At the r2SCAN+rVV10 level, the band of the Mo-N stretch of N bonded to two C and Mo (mixed with the skeletal bend at C bonded to three C and N; the lower in wavenumber of 2 such; one mode per cell) at the reacting site after the step N-H* + Mo(NtBu)2(NMe2)2 → N-Mo(NtBu)2(NMe2)* + HNMe2 on β-Si3N4(0001) covered with NH2 (6.0 nm⁻²) and NH (6.0 nm⁻²) (1.5 nm² per periodic cell) (remark: the product may have lower forms) shows a mean internuclear distance r of the bonds taking part in the stretch of 1.968 Å and a Cartesian force constant of the bonded pair projected onto the bond axis of 17.6 eV/Å². At the r2SCAN+rVV10 on r2SCAN geometries level, (10-10) cleavage through a layer of substitutional O on N sites in TaN [No. 187] (WC-type lattice, O density 2.95 nm⁻² or 1 in 4 primitive plane cells, charge-neutral cell, cut between atomic layers 1.70 Å apart, exposing N on one side and Ta on the other) (remark: not checked against measurements; r2SCAN probably overstates the clean faces' magnetism) shows a change in unrelaxed cleavage energy per O atom with respect to the pristine crystal of -2.95 eV, a critical stress σ_c for rigid cleavage, estimated at the r²SCAN peak-stress opening of 59.3 GPa and a relative change in peak traction compared with the pure crystal, estimated at the r2SCAN peak opening of -8.7 %. According to harmonic transition-state theory on optB88-vdW//rev-vdW-DF2, Ru(dmpd)2* → Ru(CH3C(CH2)CHC(CH2)CH2)(dmpd)* + H* on Ru(10-15) with 5.9 CO nm⁻² preadsorbed (1.69 nm² cell, dmpd: 2,4-dimethylpentadienyl) (remark: the same calculation in rev-vdW-DF2 missed its lab check on clean surfaces' barriers; may be too fast, as any rise to the separated fragments isn't counted) has a log10(k_1/s⁻¹), forward step, T = 200 °C of 9.6, a log10(k_1/s⁻¹), forward step, T = 300 °C of 10.2 and a log10(k_1/s⁻¹), forward step, T = 400 °C of 10.6. At the binary-encounter-Bethe (BEB) theory on G0W0 levels//ωB97X-D3(BJ) level, gaseous SnCl2(SMe2) (name: dichloro(dimethyl sulfide)tin) (remark: not checked against measurements) shows an energy of the electron-impact ionisation cross-section maximum of 64 eV. According to RPBE//r2SCAN+rVV10, the reaction O(surface) + Br2(g) → 2 Br(surface) + 1/2 O2(g) on initially bare amorphous Al2O3, after replacing 0.9 O per nm² by 2 Br each (1.11 nm² cell) (remark: not checked against measurements; a rebuilt layer, which a real surface needn't reach; one patch of a glass that a learned potential made) has a mean reaction energy between zero coverage and this coverage of -0.20 eV. At the HISS level, V_S near the a-HfO2/1L-WS2 interface (1.5 Å into the monolayer WS2 from interface 2, total charge +1, reaction: H in the S vacancy → the vacancy + H on a nearby anion) (remark: one path at one site in one model; not checked against measurements) shows a forward barrier height of 1.96 eV. At the r²SCAN level, an In atom (bonded to 5 O; to 6 O without the defect; 3.54 Å from the defect) at an O vacancy (charge 0; the missing O was bonded to 2 Ga; nearest metals Ga at 1.6 Å, Ga at 1.7 Å, Ga at 2.6 Å, In at 3.3 Å and In at 3.5 Å) in amorphous In-Ga oxide (In:Ga = 1:2) (remark: not checked against measurements; a learned potential made the glass; with the core hole its sign may differ) shows an initial-state In 1s binding energy relative to the average for indium in the defect-free film of -0.09 eV and an initial-state ΔBE(In 1s) vs. the same atom without the defect of 0.13 eV. According to HSE06 on r2SCAN geometries, a Zn atom (bonded to 4 O at 1.92 to 2.24 Å) in amorphous gallium zinc oxide with an atomic Ga:Zn ratio of 2:1 (defect-free, melt-quenched sample 5) (remark: such values missed their lab check; a learned potential made the glass) has a QCC C_Q for Zn-67 of 38.8 MHz. At the HSE06 on r2SCAN geometries level, an O atom (bonded to 4 Zn; 3.85 Å from the defect) at an O vacancy (charge +2; the missing O was bonded to 1 Ga and 2 Zn; nearest metals Zn at 2.0 Å, Zn at 2.7 Å, Ga at 2.7 Å, Zn at 2.8 Å and Zn at 3.0 Å) in amorphous gallium zinc oxide with an atomic Ga:Zn ratio of 1:5 (remark: such values missed their lab check; a learned potential made the glass; includes a lasting rearrangement of the glass) shows a ¹⁷O quadrupole coupling C_Q (eQV_zz/h) of 2.49 MHz. According to rev-vdW-DF2//r2SCAN+rVV10, the etch step ClF3(g) → ClF2 (near the surface, with no covalent bond to it) + F (on 1 Se), where the ClF2 is held as an anion (ClF3 breaking its Cl-F bond) on monolayer MoSe2 (A_cell = 1.51 nm²) (remark: not checked against measurements) has a reaction barrier measured from the adsorbed initial state of 0.13 eV, a transition state energy E_TS referenced to the free reactants of -0.37 eV and a reverse barrier of 0.67 eV. At the r2SCAN+rVV10//rev-vdW-DF2 level, I abstraction from adsorbed SiI3OCH(CH2N(CH3)2)(CH3), giving SiI2OCH(CH2N(CH3)2)(CH3)* and I*, on Ni/Si-terminated NiSi(010) (axes b < a < c) (remark: the same calculation in rev-vdW-DF2 missed its lab check; the surface itself rearranges; it probably has a faster way to split) shows a reaction barrier measured from the adsorbed reactant of 0.31 eV. According to PBEsol, diffusion of the pair of substitutional S and a vacancy on Si sites along the (103)[010] symmetric tilt grain boundary in C11b WSi2 (remark: not checked against measurements) has a segregation energy relative to the same defect in bulk WSi2 (negative = favourable) of -1.12 eV.